First-principles data

According to r2SCAN, the Sn_Pt defect (site 3 of 4) in PbPt₂O₄ (space group P1̄) (on 1 of 8 sublattice sites) (remark: doubtful: it includes the strain energy of another functional's geometry) has a substitution energy of -0.95 eV.

At the LDA level, the Sb_Ge defect in SnZn₂GeN₄ (space group Pc) (on 1 of 4 sublattice sites) (remark: doubtful: it includes the strain energy of another functional's geometry) shows a substitution energy of 2.57 eV.

According to SevenNet-l3i5 (machine-learned potential), the Ag_Sr defect in strontiofluorite (SrF₂) (on 1 of 8 sublattice sites) has a substitution energy of 9.13 eV.

According to PBEsol, the B_Si defect in 2H-SiC (space group P6₃mc) (1-in-18 doping, with -0.75% equibiaxial strain parallel to (0001)) has a substitution energy of 2.20 eV.

According to PBEsol, the Hf_In defect in rock-salt InN (on 1 of 16 sublattice sites) has a substitution energy of -3.77 eV.

At the LDA level, the O_N defect (site 2 of 4) in GaSc₄YN₆ (space group P2/m) (on 1 of 12 sublattice sites) (remark: doubtful: it includes the strain energy of another functional's geometry) shows a substitution energy of -3.17 eV.

According to optB88-vdW, the Pb_Mo defect in beta-MoGe₂ (1-in-9 doping, with +1% equibiaxial strain parallel to (001)) (remark: doubtful: it includes the strain energy of another functional's geometry) has a substitution energy of 4.58 eV.

According to PET-MAD-S 1.6 (machine-learned potential), the Ga_Si defect (next to 1 Mo, 5 Pt and 2 Si) in Pt₂MoSi₃ (space group Pmc2₁) (on 1 of 12 sublattice sites) has a substitution energy of 0.16 eV.

At the PBEsol level, the Pb_Ti defect in ordered Hf₀.₅Ti₀.₅N (space group P4/mmm) (on 1 of 8 sublattice sites) (remark: doubtful) shows a substitution energy of 7.42 eV.

At the PBE level, the P_As defect (site 3 of 5) in Al₃Ga₃As₅Sb (space group P3m1) (on 1 of 15 sublattice sites) (remark: doubtful) shows a substitution energy of -0.08 eV.

According to MACE-MPA-0 (machine-learned potential), the Na_Ca defect (4-fold site) in orthorhombic Ca₂Si (space group Pnma) (on 1 of 16 sublattice sites) has a substitution energy of 0.89 eV.

According to PET-OMat-S (machine-learned potential), the Al_Ge defect (site 4 of 4) in ordered Si₀.₁₂₅Ge₀.₈₇₅ (space group Cmm2) (1-in-28 doping, with -1% equibiaxial strain parallel to (110)) has a substitution energy of 0.28 eV.

According to PBE, the Sn_Ga defect in wurtzite GaAs (on 1 of 24 sublattice sites) (remark: doubtful: it includes the strain energy of another functional's geometry) has a substitution energy of 1.20 eV.

According to PBEsol, the Cl_O defect (site 1 of 3) in Al₂LuScO₆ (space group P3̄m1) (on 1 of 18 sublattice sites) (remark: doubtful: it includes the strain energy of another functional's geometry) has a substitution energy of 5.54 eV.

According to PBE+D3, the Cl_O defect (next to 4 Be) in ZnBe₃O₄ (space group Amm2) (on 1 of 16 sublattice sites) (remark: doubtful: it includes the strain energy of another functional's geometry) has a substitution energy of 5.13 eV.

According to LDA, the Ga_Sn defect in inverse spinel SnMg₂O₄ (space group Imma) (on 1 of 4 sublattice sites) (remark: doubtful: it includes the strain energy of another functional's geometry) has a substitution energy of 1.51 eV.